Calculated properties

Compound & System & Theory & Remark & Thermochemical threshold energy at 0 K [eV] \\
\hline
gas-phase dissociative ionization e⁻ + c-C5H10 → C5H9⁺ (SMILES [CH]1CCCC1) + H + 2 e⁻ & parent molecule: cyclopentane & B2GP-PLYP-D3(BJ)//ωB97X-D3(BJ) & this method's mean absolute error is over its lab check's limit & 11.08 \\
gas-phase dissociative electron attachment e⁻ + RhCp(cod) → RhCp⁻ + cod & cod: 1,5-cyclooctadiene & PBE0-D3(BJ)//ωB97X-D3(BJ) & not checked against measurements & 2.98 \\
dissociative ionization of gaseous YI by electron impact to form Y⁺ + I + 2 e⁻ & - & PBE0-D3(BJ)//ωB97X-D3(BJ) & not checked against measurements; includes a large, rough spin-orbit shift; a ground state's spin is unsure & 9.85 \\
gas-phase DEA pathway of Pt(PF3)2 with Pt(PF3)⁻ as the ionic fragment and PF3 as the neutral fragment & - & PBE0-D3(BJ)//ωB97X-D3(BJ) & not checked against measurements & 0.66 \\
the gas-phase dissociative ionization e⁻ + SnMe2F → SnMeF⁺ + CH3 + 2 e⁻ & - & PBE0-D3(BJ)//ωB97X-D3(BJ) & not checked against measurements & 9.91 \\
the gas-phase dissociative ionization e⁻ + Pt(PF3)4 → Pt(PF3)3⁺ + PF3 + 2 e⁻ & - & r2SCAN-D4//ωB97X-D3(BJ) & not checked against measurements & 9.68 \\
gas-phase ion-pair formation e⁻ + ZnEt(OiPr) → ZnEt⁻ + OiPr⁺ (rearranged) + e⁻ & - & PBE0-D3(BJ)//ωB97X-D3(BJ) & not checked against measurements & 8.51 \\
gas-phase dissociative electron attachment e⁻ + BCl2(NEtMe) → BCl(NEtMe) + Cl⁻ & - & CCSD(T)//ωB97X-D3(BJ) & not checked against measurements & 1.61 \\
gas-phase ion-pair dissociation e⁻ + RuFCl2 → RuCl2⁺ + F⁻ + e⁻ & - & PBE0-D3(BJ)//ωB97X-D3(BJ) & not checked against measurements & 9.70 \\
gas-phase dissociative ionization e⁻ + MgEt(OH) → MgEt + OH⁺ + 2 e⁻ & - & B2GP-PLYP-D3(BJ)//ωB97X-D3(BJ) & not checked against measurements & 17.61 \\
gas-phase dissociative electron attachment e⁻ + Al(NEtMe)3 → Al(NEtMe)2⁻ + NEtMe & - & PBE0-D3(BJ)//ωB97X-D3(BJ) & not checked against measurements & 2.60 \\
gas-phase ion-pair formation e⁻ + Si(iPr)3 → Si(iPr)2⁻ + iPr⁺ + e⁻ & - & PBE0-D3(BJ)//ωB97X-D3(BJ) & not checked against measurements & 8.99 \\
electron-attachment-induced fragmentation of vapor-phase IrO2I2 into IrOI2⁻ and neutral O & - & PBE0-D3(BJ)//ωB97X-D3(BJ) & not checked against measurements & 0.55 \\
the gas-phase ion-pair formation e⁻ + AlMe(Me-amd) → AlMe⁺ + Me-amd⁻ + e⁻ & Me-amd: N,N'-dimethylacetamidinato & ωB97M-V//ωB97X-D3(BJ) & not checked against measurements & 9.24 \\
the gas-phase ion-pair formation e⁻ + Co(SiH3)(CO) → Co(CO)⁺ + SiH3⁻ + e⁻ & - & CCSD(T)//ωB97X-D3(BJ) & not checked against measurements & 8.23 \\
dissociative (e,2e) reaction of gas-phase TaI2 leading to neutral TaI and the I⁺ ion & - & r2SCAN-D4//ωB97X-D3(BJ) & not checked against measurements; includes a large, rough spin-orbit shift; a ground state's spin is unsure & 14.33 \\
electron-attachment-induced fragmentation of vapor-phase SnH2I into SnH2⁻ and neutral I & - & CCSD(T)//ωB97X-D3(BJ) & not checked against measurements & 0.46 \\
the gas-phase dissociative electron attachment e⁻ + Ru(CO)3(NCMe) → Ru(CO)3⁻ + MeCN & NCMe: acetonitrile & PBE0-D3(BJ)//ωB97X-D3(BJ) & not checked against measurements & -0.35 \\
the gas-phase dissociative ionization e⁻ + SnCl(NH2)3 → Sn(NH2)3 + Cl⁺ + 2 e⁻ & - & CCSD(T)//ωB97X-D3(BJ) & not checked against measurements & 16.85 \\
gas-phase dissociative ionization e⁻ + Ru(allyl)2(cod) → Ru(allyl)(cod)⁺ + allyl + 2 e⁻ & cod: 1,5-cyclooctadiene & B2GP-PLYP-D3(BJ)//ωB97X-D3(BJ) & not checked against measurements & 8.98 \\
gas-phase dissociative electron attachment e⁻ + As(OEt) → As⁻ + OEt & - & CCSD(T)//ωB97X-D3(BJ) & not checked against measurements; a structure keeps a stray imaginary mode & 1.94 \\
gas-phase dissociative electron attachment e⁻ + Ru(allyl)I(CO) → Ru(allyl)(CO)⁻ + I & - & r2SCAN-D4//ωB97X-D3(BJ) & not checked against measurements; a ground state's spin is unsure & 1.97 \\
the gas-phase dissociative ionization e⁻ + 2-C5F8 → C2F5⁺ + CF3CC + 2 e⁻ & parent molecule: octafluoro-2-pentyne & ωB97M-V//ωB97X-D3(BJ) & - & 14.51 \\
dissociative (e,2e) reaction of gas-phase HfF2Cl2 leading to neutral HfF2Cl and the Cl⁺ ion & - & B2GP-PLYP-D3(BJ)//ωB97X-D3(BJ) & not checked against measurements & 18.17 \\